## ScIrSn (P-62m), (10-10) surface, 19.5 Å film
r2SCAN+D3(BJ) results
density of states N(E) averaged over approximately EF ± 0.2 eV: 0.515 states/eV per atom

## Hf5AlPb2 (I4/mcm), (101) surface, 12.3 Å film
HSE03 results
density of states N(E) averaged over approximately EF ± 0.2 eV: 0.729 states/eV per atom

## CaNiPN, film, in (100) orientation,, ca. 7 Å thick, in the ordered crystal's own setting
WC results
density of states N(E) averaged over approximately EF ± 0.2 eV: 0.430 states/eV per atom

## Mg3Y3Au2Cu (P-62m, no. 189), (10-10) slab, slab thickness = 13.0 Å
r2SCAN+SOC results
density of states N(E) averaged over approximately EF ± 0.2 eV: 0.760 states/eV per atom

## Ti2NbAl3 (P-3m1, no. 164), (10-10) slab, slab thickness = 7.8 Å
r2SCAN results
density of states N(E) averaged over approximately EF ± 0.2 eV: 0.826 states/eV per atom

## CoAlF6 (R-3, no. 148)
LDA results
density of states N(E) averaged over approximately EF ± 0.2 eV: 0.873 states/eV per atom
DOS spin polarization near EF: -100 %
largest single-site spin moment (m_max): 3.073 μB

## HfTi3Cu2 (P4mm)
r2SCAN+SOC results
density of states N(E) averaged over approximately EF ± 0.2 eV: 0.479 states/eV per atom

## CoSi (Pnma, no. 62), (100) slab, slab thickness = 7.9 Å
PBEsol results
density of states N(E) averaged over approximately EF ± 0.2 eV: 0.805 states/eV per atom
DOS spin polarization near EF: -16.52 %
largest single-site spin moment (m_max): 0.663 μB